Calculated properties

| compound | symmetry | case | theory | γ_surf [J m⁻²] |
|---|---|---|---|---|
| ZnGe(BO3)2 | #148 | (10-14) slab | r2SCAN | 0.9 |
| YCu2Al3 | P6/mmm | (11-21) surface | r2SCAN | 1.4 |
| Zn2Ga2O5 | P63/mmc | (21-30) surface | r2SCAN | 1.0 |
| La4Mg6IrSn6 | #229 | (310) slab | r2SCAN | 1.0 |